| crystal | symmetry | system | functional | remark | result |
|---|---|---|---|---|---|
| Si2CO6 | C2 | -1% biaxial strain in the (001) plane | DFT (LDA) | - | volume 9.9 Å³/atom |
| titanium monoxide (TiO) | Fm-3m | - | DFT-PBEsol | doubtful | mean density of states in a window of roughly ±0.2 eV centred on EF 0.603 states/eV per atom |